Computed values

Calculations on Hf5Se (C2/m) (on the lattice of Hf5Te) with GGA-PBEsol yield a theoretical energy band gap of 0.00 eV.